Simulation summary

With r2SCAN, we obtain for a neutral In vacancy (V_In) in tetragonal ordered In0.8Ga0.2As (I-4) (40-atom host supercell) a mean outward displacement of first-shell atoms from the defect site of -0.295 Å and a maximum host-atom displacement of 0.363 Å.

Calculations on tetragonal CuIr2O6 (P42/mnm) with PBEsol yield a bulk modulus K of 242 GPa.

Calculations on a tetragonal BiSr3S4(100) slab (I4/mmm) (12.0 Å thick film) with r2SCAN yield an electron work function of 3.27 eV.

Calculations on Se substituting for Br (6-fold site) in Hg2NBr (P63/mmc) (1 in 8) with WC yield a net magnetic moment of the simulation cell (spin only) of 1 Bohr magnetons and a maximum atom-resolved spin moment of 0.905 Bohr magnetons.

Calculations on Ba2CrO3F (P4/nmm) with r2SCAN yield an orientationally averaged effective hole mass (harmonic average) of 3.144 m_0 and a maximum atom-resolved spin moment of 2.455 Bohr magnetons.

With r²SCAN+SOC, we obtain for a cubic AlPdPtMg(110) slab (F-43m) (8.7 Å thick film) an electron work function of 4.49 eV.

With PBEsol, we obtain for In4GaP4As (I-4m2) a lowest zone-center optical phonon frequency (negative if imaginary) of 45.79 cm-1.

With vdW-DF, we obtain for θ-TaN (P-6m2) an average DOS within approximately ±0.4 eV of the Fermi level of 0.055 states/eV per atom.

With WC, we obtain for ReO3-type tungsten(VI) oxide a calculated largest eigenvalue gap in the neighborhood of the Fermi level of 0.587 eV and a calculated E_LUMO − E_HOMO of 0.587 eV. When WO3 (phase not stated) is measured, the band gap is 2.8 eV (indirect, approximate).

Calculations on a neutral Si vacancy (V_Si) (site 2 of 2) in triclinic Pd4Pt2GeSi2 (P1) (supercell size: 27 atoms, reference: pure elements) with r²SCAN+D3(BJ)+SOC (remark: doubtful: it includes the strain energy of another functional's geometry) yield a formation energy E_f of 3.00 eV.

With r²SCAN+SOC, we obtain for Na on the Al site (Na_Al) in tetragonal AlPt3 (P4/mbm) (1 in every 8 substituted) an average DOS within approximately ±0.4 eV of the Fermi level of 0.600 states/eV per atom.

With r2SCAN, we obtain for Na on the Zn site (Na_Zn) in rock-salt zinc(II) oxide (Fm-3m) (1 in every 27 substituted) a maximum atom-resolved spin moment of 0.042 Bohr magnetons.

Calculations on a neutral Ge vacancy (V_Ge) in trigonal Ti6GeSi2 (P31m) (54-atom host supercell) with r2SCAN yield an average DOS within approximately ±0.4 eV of the Fermi level of 0.684 states/eV per atom.

With HSE06, we obtain for NbW4AlN6 (P3m1) a bulk modulus K of 284 GPa.

Calculations on MgZn2-type Cd2Ca with HSE06 yield an average DOS within approximately ±0.4 eV of the Fermi level of 0.404 states/eV per atom.

With HISS, we obtain for SrSbS2I (P21/m) a calculated direct band gap of 3.251 eV.

Calculations on an orthorhombic ordered Hf0.5Ti0.5NbO4(100) slab (Imm2) (10.1 Å thick film) with MACE-MPA-0 (machine-learned potential) (remark: doubtful: a label or description may not fit the structure that was computed) yield a surface energy γ of 0.75 J m-2.

With r2SCAN, we obtain for Ti3Nb2C4 (C2/m) a cell parameter a of 10.22 Å, a lattice constant b of 3.111 Å, a cell length c of 7.549 Å, a density ρ of 5.979 g/cm3, a mean nearest-neighbour (NN) spacing of 2.118 Å and a lattice angle β of the conventional cell of 119.1 °.

Calculations on monoclinic ordered Al0.5Ga1.5TiO5 (Cm) with HSE06 (remark: doubtful: it includes the strain energy of another functional's geometry) yield a formation energy referenced to the Cmcm phases of Al2TiO5 and Ga2TiO5 of 3.875 meV per atom.

With HSE06, we obtain for a neutral La-on-Ga antisite in La5Ga2Sn (I4/mcm) (32-atom cell) an average DOS within approximately ±0.4 eV of the Fermi level of 0.744 states/eV per atom.

With r2SCAN, we obtain for Cl on the Te site (Cl_Te) (site 3 of 7) in monoclinic Zn2Hg3Cd2Te7 (Cm) (1 in every 21 substituted) (remark: doubtful) a ΔE_sub of 0.19 eV.

Calculations on a L10 PtV(110) slab (13.2 Å thick film) with r2SCAN yield a surface energy γ of 2.85 J m-2.

Calculations on orthorhombic potassium niobium oxide (KNbO3) (Amm2) with r2SCAN yield a calculated largest eigenvalue gap in the neighborhood of the Fermi level of 2.506 eV and a calculated E_LUMO − E_HOMO of 2.506 eV.

Calculations on a 2D slab of monoclinic ordered MoSe0.5Te1.5 (P2/m) (4L) with r²SCAN+rVV10 yield a cleaving energy of 0.38 J m-2.

Calculations on Ni on the Pt site (Ni_Pt) (site 2 of 4) in trigonal Pt8Y3Ca (P3m1) (1 in every 24 substituted) with r²SCAN+rVV10 yield an average DOS within approximately ±0.4 eV of the Fermi level of 0.599 states/eV per atom.

With r2SCAN, we obtain for a tetragonal SnHfSc(100) slab (P4/nmm) (8.4 Å thick film) an electron work function of 3.79 eV.

With PBEsol, we obtain for an orthorhombic AgAuK2O4(010) slab (Amm2) (4.3 Å thick film) an E_vac − E_CBM of 2.79 eV.

Calculations on N on the O site (N_O) (site 2 of 5) in monoclinic gadolinium oxyorthosilicate (Gd2SiO5) (P21/c) (1 in every 20 substituted) with PBEsol (remark: doubtful) yield a net magnetic moment of the simulation cell (spin only) of 55 Bohr magnetons and a maximum atom-resolved spin moment of 6.871 Bohr magnetons.

With rVV10, we obtain for trigonal TeAsCl (P3m1) a lowest zone-center optical phonon frequency (negative if imaginary) of 96.17 cm-1.

With r2SCAN, we obtain for a rhombohedral TaHfCN(11-20) slab (R-3m) (7.9 Å thick film) an electron work function of 3.57 eV.

With SOGGA, we obtain for tetragonal Ru2SrGe2 (I4/mmm) an average DOS within approximately ±0.4 eV of the Fermi level of 0.545 states/eV per atom.

Calculations on a neutral Nb vacancy (V_Nb) (site 1 of 2) in monoclinic NbTiN2 (P2/m) (supercell size: 24 atoms, reference: pure elements) with vdW-DF-C09 (remark: doubtful: it includes the strain energy of another functional's geometry) yield a formation energy E_f of 2.01 eV.